Calculated properties

Within HSE06 on r2SCAN geometries, an O atom (bonded to 2 In and 1 Ga; 2.69 Å from the defect) at interstitial H (charge +1; as a hydroxyl; nearest metals Ga at 2.2 Å, Ga at 2.4 Å, Ga at 2.5 Å, In at 2.9 Å and Ga at 3.3 Å) in amorphous In-Ga oxide (In:Ga = 1:2) (remark: such values missed their lab check; a learned potential made the glass) is found to have a ¹⁷O quadrupole coupling C_Q (eQV_zz/h) of 6.25 MHz.
the gas-phase conversion of WCl₆ to W(OOH)Cl₅ via protonolysis by H₂O₂ with release of HCl was studied in transition-state theory with Eckart tunneling on PBE0-D3(BJ)//ωB97X-D3(BJ) (ωB97X-V for some structures) (remark: the same calculation in ωB97M-V missed its lab check on rates), where its log₁₀[k_∞(100 °C)/(cm³ molec⁻¹ s⁻¹)] equals -25.0, its log₁₀[k_∞(200 °C)/(cm³ molec⁻¹ s⁻¹)] equals -22.6, its log₁₀[k_∞(300 °C)/(cm³ molec⁻¹ s⁻¹)] equals -20.9 and its log₁₀[k_∞(400 °C)/(cm³ molec⁻¹ s⁻¹)] equals -19.7.
aqueous-phase scission of the silicon–germanium bond in Si(GeH₃)(OH)₂-GeH₃ (a molecular model for SiGe) by HF (2 further explicit waters, etchant at 1 mol/L, associative path) was studied in r2SCAN-D4/SMD//B3LYP-D4 (remark: this method missed its lab check; in ωB97M-V/SMD it lies below a neighboring minimum, so is no barrier from that side), where its ΔG(TS3, 2 H transfers) vs. separated reactants at 25 °C equals 30.2 kJ/mol.
The removal of one surface atom as SiF4(g) on mixed Br/F-terminated Si(100)-(2×1), made from the one-Br-per-dimer-atom surface by replacing 6.8 Br per nm² with F (1.18 nm² cell) was studied in rev-vdW-DF2//r2SCAN+rVV10 (remark: not checked against measurements; an upper bound), where its removal energy of the most easily removed site found, with surface species providing any ligands equals 3.76 eV.
Within r²SCAN, the Vac_Ti–Oᵢ complex in Ti₅Si₃ (P6₃/mcm, no. 193) (vacancy on the 6g Ti site) (remark: not checked against measurements; a lower pair with a displaced host atom isn't counted) is found to have a defect formation energy relative to the lowest-energy O site at the Ti-rich limit where a native defect becomes spontaneous of 3.92 eV, a defect formation energy relative to the lowest-energy O site at the Si-rich limit where a native defect becomes spontaneous of 2.35 eV and a relative formation energy of O (most stable site = 0) at chemical potentials midway between the two limits of 3.13 eV.
the aqueous cleavage of the Si-N bond of SiH3-NHSiH3 (a cluster model of hydrogen-rich nitride or polysilazane) by F⁻ (3 further explicit waters, etchant at 1 mol/L, associative path) was studied in LC-ωPBE-D3(BJ)/SMD//B3LYP-D4 (remark: this method missed its lab check; the change with temperature is unreliable; rough, as its top isn't a saddle; ωB97M-V's Si-N barriers are far below those from measured etch rates), where its per-bond log10 TST rate (rate in s⁻¹) for 1 M etchant at T = 80 °C equals -1.2.
the elementary step CH₃CH₂OH* → CH₃CH₂O* + H* on Ir(111) precovered with 1.9 cyclopentadienyl groups per nm² (1.61 nm² cell) was studied in harmonic transition-state theory on RPBE//rev-vdW-DF2 (remark: the layer has a lower arrangement that the search missed), where its log10 of the backward rate constant in site⁻¹ s⁻¹ at 300 °C and unit coverages equals 8.6.
Within ωB97M-V/C-PCM//B3LYP-D4, OH⁻-mediated Zn–Te bond scission in the ZnTe model cluster Zn(OH)(H₂O)₂-TeH in water (3 further explicit waters, etchant at 1 mol/L, hydrolysis) (remark: this method missed its lab check; includes the metal's uptake of water; the metal may hold too few waters) is found to have a ΔG(separated reactants → reactant complex) at 25 °C of -48.9 kJ/mol, a ΔG‡ relative to separated reactants (Zn-O forming, Zn-Te breaking, 25 °C) of -3.9 kJ/mol and a Gibbs free energy change from the separated reactants to the product complex at 25 °C of -12.0 kJ/mol.
Within binary-encounter-Bethe (BEB) theory on Hartree-Fock orbitals with an ωB97M-V threshold, gaseous InH2Me (name: dihydrido(methyl)indium) (remark: this method missed its lab check) is found to have a σ_max (total electron-impact ionization) of 8.04 Å².
the aqueous cleavage of the Si-N bond of Si(NH2)F2-N(SiH3)2 (a cluster model of silicon nitride) by F⁻ with NH4⁺ (3 further explicit waters, etchant at 1 mol/L, its parts already together, associative path) was studied in ωB97M-V/C-PCM//B3LYP-D4 (remark: this method missed its lab check; probably overstates the barrier, as another protonated group would leave first; counts from a minimum that may not be reached; ωB97M-V's Si-N barriers are far below those from measured etch rates), where its Gibbs free energy of activation ΔG‡ at 25 °C for the greatest climb from the reactants or any previously reached minimum (whether or not on the path) equals 46.7 kJ/mol and its log10 of the Eyring rate constant per bond (s⁻¹) at 25 °C and 1 M preassociated etchant equals 4.6.
Within r2SCAN ΔSCF, an In atom (with a share of the trapped electrons; neighbours O at 2.17, 2.18, 2.23 and 2.28 Å; nearest metal In at 2.90 Å; 1.86 Å from the defect) at an O vacancy holding one H (charge -1; as H on metal; the missing O was bonded to 2 In and 1 Zn; nearest metals In at 1.8 Å, In at 1.9 Å, Zn at 2.2 Å, Ga at 2.8 Å and Ga at 3.0 Å) in amorphous InGaZnO4 (remark: not checked against measurements; a learned potential made the glass; the structure isn't a minimum in HSE06; it may ionize in a larger cell; metals trap two of the electrons, and in HSE06 such forms are almost never as stable as charge +1; without the cell's charged background, about 0.2 eV higher per unit of positive charge) is found to have a ΔE_B(In 3d) with respect to the pristine-film In average of -0.41 eV.
A freestanding 0.84-nm-thick (100)-oriented thin film of PdSi (Pnma, no. 62) (12 atomic layers, both faces Si-terminated and cut 0.97 Å above the next Pd layer, 300 K, current along [001]) was studied in RPBE on rescaled r2SCAN geometries (remark: not checked against measurements), where its Sharvin conductance per width G_Sh/W at a Fermi-level offset of -0.2 eV equals 3.51 G₀/nm, its Sharvin conductance per width G_Sh/W at a Fermi-level offset of -0.1 eV equals 2.76 G₀/nm, its Sharvin conductance per width G_Sh/W at a Fermi-level offset of +0.1 eV equals 2.96 G₀/nm and its Sharvin conductance per width G_Sh/W at a Fermi-level offset of +0.2 eV equals 4.11 G₀/nm.
Within r²SCAN, a •N≡Ga3 dangling bond with an added H, near the interface of HfO₂ on GaN(0001) (1.3 Å into the GaN from interface 2, the N face, (000-1), of GaN against HfO2) (remark: one site in one model; a lower structure may be missing; not checked against measurements) is found to have a H binding energy at fixed charge state q = 0 (free-atom reference, positive = bound) of 4.54 eV, a hydrogen binding energy referenced to the free atom (Fermi energy at the GaN valence-band maximum, positive if favourable) of 4.54 eV, a H removal energy referenced to the free atom at E_F = (E_c + E_v)/2 of GaN (positive if bound) of 3.98 eV and an energy released on binding a free H atom with the Fermi level at the bottom of the GaN conduction band of 2.80 eV.
The Fᵢ–Mg_Si complex in 4H-SiC (on the quasi-cubic site of Si, net spin 2 μB at charge +1 and 1 μB at charge 0) was studied in DD-r2SCAN (remark: the spin is unsure), where its (1+/0) thermodynamic transition level above the valence band edge equals 0.64 eV and its (1+/0) thermodynamic transition level below the conduction band edge equals 2.86 eV.
La migration by the vacancy mechanism in Pd2Si (P-62m) (on Pd's site, paired with a vacancy of Pd) was studied in r²SCAN (remark: this method missed its lab check; the whole cell distorts, so it may depend on the cell's size), where its extrinsic diffusion activation energy (fixed vacancy concentration) equals 0.77 eV.
(Al, Ti)-codoped Hf₀.₅Zr₀.₅O₂ in the antipolar Pbca structure (6.25% and 3.12% cation substitution, respectively, with compensating vacancies at 1.56% of O sites) (stress-free, one quasi-random Zr15Hf14Al2TiO63 cell) was studied in HSE06 on r2SCAN+rVV10 geometries (remark: not checked against measurements), where its ΔE relative to the polar Pca2_1 phase equals 8.7 meV per formula unit.
Within r2SCAN+rVV10, a surface Al atom (bonded to F and 4 O, and to F of the adsorbate; 1.9 Å below the adsorbate-free surface's top heavy atom) beside intact adsorbed hexafluorobutadiene on amorphous Al2O3 with 7.2 F per nm² (coverage 0.90 per nm²) (remark: one small patch, and a learned potential made the glass; the surface is metastable, as it has a lower form) is found to have a bonded Al–F distance of 1.80 Å, a minimum bond distance r_min(Al–O) of 1.83 Å, a max. Al-O bond distance of 1.99 Å and a length of the Al-F bond to the adsorbed species of 2.03 Å.
An O atom (bonded to 3 Ga at 1.88 to 2.01 Å) in amorphous Ga₂O₃ (a-Ga₂O₃) (defect-free, quenched sample 7) was studied in HSE06 on r2SCAN geometries (remark: such values missed their lab check; a learned potential made the glass), where its ¹⁷O quadrupole coupling C_Q (eQV_zz/h) equals 4.99 MHz.
the CCHCHCHCC/WSi₂(112) adsorption system (tetragonal phase, Si-terminated, 14.5 Si/nm² preadsorbed) (1.24 nm² cell) was studied in r2SCAN+rVV10//rev-vdW-DF2 (remark: the same calculation in rev-vdW-DF2 missed its lab check on clean surfaces; the surface itself rearranges; the layer rearranges into a higher form than its reference, and a lower one may exist; the search may have missed a lower arrangement of the layer), where its formation energy relative to CH₄(g) and H₂(g) equals 8.70 eV.
an O vacancy near the interface of Si4O5N2 on Si(001) (0.8 Å into the amorphous Si4O5N2 from interface 1, total charge 0, reaction: among the atoms of Si-Si + HF, a step that breaks F-H and forms Si-F and Si-H) was studied in r²SCAN (remark: one path at one site in one model; a more direct path may be much lower; an end point may not be fully relaxed; may include a change elsewhere in the stack; the climb out of an intermediate well exceeds this barrier; more than one step, with one saddle converged; not checked against measurements), where its activation energy of the forward reaction equals 0.14 eV.
Within HSE06-D3(BJ)//r2SCAN+rVV10, the reaction B(C2H5)3(g) → B(C2H5)2* + C2H5* (dissociative adsorption; B(C2H5)2 goes to the N atom and C2H5 to the Al atom) at two bonded surface atoms (bare Al and bare N) on clean AlN(11-20) (1.07 nm² cell) (remark: its k-points omit Γ, so the gap may be too wide) is found to have a computed gap between the highest occupied and lowest unoccupied levels of the unreacted thin slab (surface states included) of 4.75 eV, a vacuum-aligned highest occupied eigenvalue of the initial slab of -6.55 eV, an E_LUMO − E_vac of the slab before reaction of -1.80 eV, a computed thin-slab band gap including surface states at the transition state of 4.47 eV and a computed energy gap of the thin slab including surface states with the products bound to the surface of 4.21 eV.
Within binary-encounter-Bethe (BEB) theory on G0W0 levels//ωB97X-D3(BJ), gaseous AuMe(PH3) (name: methyl(phosphine)gold) (remark: not checked against measurements) is found to have a total electron impact ionisation cross-section at 70 eV of 15.7 Å², a total electron impact ionisation cross-section at 100 eV of 15.1 Å², a total electron impact ionisation cross-section at 200 eV of 11.8 Å², a total electron impact ionisation cross-section at 500 eV of 6.92 Å² and a total electron impact ionisation cross-section at 1000 eV of 4.18 Å².
Within r2SCAN molecular dynamics, one impact of a neutral 25 eV Ar atom on Mo(110)-(2×1)-O, 0.5 ML O in threefold hollow sites (incident along the normal, aimed at a point 0.1 Å from the middle of the widest gap between the top atoms, on a line that passes 1.57 Å from Mo 0.1 Å below the top and 1.60 Å from Mo 0.1 Å below the top, slab at 0 K, depths below the host's highest atom, negative above it) (remark: one trajectory, not a mean) is found to have a potential energy gained by the system at time 233 fs of 7.98 eV and a potential energy gained by the system at time 359 fs of 9.80 eV.
Within HSE06, GeO₂/Ge(001) interface with a nearby oxygen vacancy (4.1 Å into the amorphous GeO2 from interface 1, at a site bonded to 2 Ge) (remark: one site in one model) is found to have an integrated spin density in charge state 0 of 0.00 μ_B and a shortest Ge···Ge separation across the vacancy, charge state 0 of 2.50 Å.